Calculated properties

cubic BAs [F-43m], Ru_i; DD-RSH-CAM (remark: a lower state may be missing; less sure for a partly filled d or f shell; this method missed its lab check); E(+/0) - E_VBM 0.35 eV; E_CBM - E(+/0) 1.44 eV
reaction Rh(cod)(Cp)* → Rh(cyclo[CCHCHCHCH])(cod)* + H* on Rh(211), cod: 1,5-cyclooctadiene; harmonic transition-state theory on RPBE//rev-vdW-DF2; log10 of the reverse reaction rate per site in s⁻¹ at unit coverages and 300 °C -3.7; log10 of the fraction of gas-phase collisions with the surface that lead to reaction at 300 °C -9.6
NH(ads) → H(ads) + N(ads) on Mo(110) at 7.1 nm⁻² NH precoverage, surface cell area 1.12 nm²; rev-vdW-DF2 (remark: this method missed its lab check on clean surfaces' barriers; the layer has a lower arrangement that the search missed; the layer rearranges into a higher form than its reference, and a lower one may exist; the search may have missed a lower arrangement of the layer); reverse activation barrier from the separately adsorbed products 1.54 eV; ETS(covered) − ETS(clean), both relative to the gas phase 0.47 eV
methylated amorphous SiO2 (a model of SiOCH), with 2.8 Si-CH3 and 1.4 OH per nm², reaction O-H* + Ru(dmpd)2 → O-Ru(dmpd)* + Hdmpd (Ru(dmpd)2 = bis(2,4-dimethylpentadienyl)ruthenium) at a full inhibitor layer of (dimethylamino)trimethylsilane (bound by SiMe3(NMe2) + H* → SiC3H9* + C2H7N; 0.7 per nm²), 1.45 nm² cell; r²SCAN+rVV10 (remark: not checked against measurements; one patch of a glass that a learned potential made; the slab may have a lower form); transition-state energy relative to the separated reactants 0.97 eV; ΔE‡ (from the adsorbed state) 1.64 eV; ΔETS = ETS(with inhibitor) − ETS(without inhibitor), best site on each surface 0.55 eV; ΔE, separated reactants → adsorbed products 0.30 eV; overall reaction energy, separated reactants to separated products 1.33 eV
a single Co adatom on Nb(110); PBEsol (remark: the same calculation in r2SCAN+rVV10 missed its lab check on barriers; functionals disagree on its spin); lowest hopping diffusion barrier 0.445 eV
transition state in the aqueous cleavage of the Si-N bond of SiH(OH)2-NHSiH3 (a cluster model of silicon nitride) by water, 3 further explicit waters, in pure water, direct path with no adduct; at this point: Si-O forms, Si-N breaks and 3 H transfers; ωB97M-V/SMD//B3LYP-D4; WBI(Si–N_leaving) 0.13; intrinsic atomic orbital partial charge on the central silicon atom 1.62 e; q_IAO(leaving N) -1.00 e; Si-O Wiberg bond order (forming bond) 0.46
single Au atom on free-standing monolayer 1H-WS2 with a V_WS6 vacancy complex (one W and its six S neighbours missing); r²SCAN+rVV10 (remark: this method missed its lab check; the empty opening is metastable); maximum binding energy over all sites, relative to the free atom (positive = bound) 6.30 eV; formation energy at the most stable site, referenced to bulk Au -2.48 eV; energy at the most stable site relative to an adatom on the pristine sheet -5.33 eV
amorphous InGaO_x (In/Ga = 1/5), Ga atom (bonded to 4 O; 3.83 Å from the defect) at an O vacancy (charge +2; the missing O was bonded to 3 Ga; nearest metals Ga at 2.0 Å, Ga at 2.1 Å, Ga at 2.5 Å, In at 3.0 Å and Ga at 3.3 Å); LAK on r²SCAN geometries (remark: such values missed their lab check; a learned potential made the glass); quadrupole interaction constant C_Q of the ⁷¹Ga nucleus 17.7 MHz
the gas-phase dissociative ionization e⁻ + Zn(iPr) → Zn⁺ + iPr + 2 e⁻; ωB97M-V//ωB97X-D3(BJ) (remark: not checked against measurements); thermochemical threshold Eth(0 K) 9.69 eV
wurtzite ZnO [P63mc], vanadium (V, which isn't a vacancy) on Zn's site, charge +2, spin 1/2, about Cs symmetry, nucleus: Zn with 4 O at 1.93 to 2.11 Å, 3.27 Å from the atom with the most spin, mean of 2 alike; DD-PBE0 on HSE06 geometries; ⁶⁷Zn electric quadrupole coupling e²qQ/h 26.0 MHz; N↑ − N↓ in the atom's Voronoi cell 0.002 electrons
InGaZnO4 [P2/m], S_O, ordered cation arrangement, at the O site with 1 Ga and 3 In nearest neighbours, mean distance 2.15 Å, net magnetization 1 μB in charge state +5 and 0 μB in charge state +4, metastable structure in charge state +4; HISS (remark: it has rearranged away from the named sites; one charge is never the lowest (negative U); an unsure charge correction; such barriers missed their lab check, and real ones can be far lower); non-radiative electron-capture barrier by Marcus theory, starting from charge state +5 0.48 eV; hole capture barrier Eb (classical, CCD, initial charge state q = +4) 0.07 eV; nonradiative hole capture barrier in the Marcus approximation, charge state +4 before capture 0.10 eV
β-Si3N4, C_i, charge +1, spin 1/2, about C1 symmetry, nucleus: Si with 4 N at 1.71 to 1.91 Å, 2.76 Å from the atom with the most spin; DD-PBE0 on HSE06 geometries (remark: the isotropic part lacks core polarization); isotropic part of the ²⁹Si hyperfine tensor -55.9 MHz; A_dip(²⁹Si) (A∥ = A_iso + 2A_dip) -3.90 MHz
dissociation of adsorbed cyclo[CH2CH2CH2CHCH] into cyclo[CH2CH2CHCHCH]* and H* on W(110); RPBE//rev-vdW-DF2; Ea from the adsorbed reactant 0.56 eV; energy of the activated complex relative to the reactant in the gas phase -0.13 eV
monoclinic ZrO2 [P21/c], (Vac_O–H_i) defect complex, charge +1, on the O site with 3 Zr at 2.05 to 2.16 Å, atom: Zr with 6 O at 2.04 to 2.19 Å and 1 H at 2.18 Å, 2.1 Å from the defect; r²SCAN ΔSCF (remark: such values missed their lab check, which had only other elements; the H fills the vacancy); EB(Zr 3d) − EB(Zr 3d, perfect crystal) 0.33 eV; initial-state Zr 3d binding-energy shift with respect to the pristine crystal 0.39 eV; screening contribution to the Zr 3d binding-energy shift with respect to the pristine crystal -0.06 eV
reaction Al(acac)(CH3)2* → Al(CH3)2* + acac* on Al-terminated θ-CuAl2(001), acac: acetylacetonate; optB88-vdW//rev-vdW-DF2 (remark: this method puts whole depositions too far uphill; the surface itself rearranges); energy of reaction with all species adsorbed separately 0.68 eV
ZB GaN containing 4.17% zinc and 4.17% hafnium (cation basis), stress-free, Ga44Zn2Hf2N48 SQS supercell, one configuration; r2SCAN (remark: not checked against measurements); lattice constant a 4.522 Å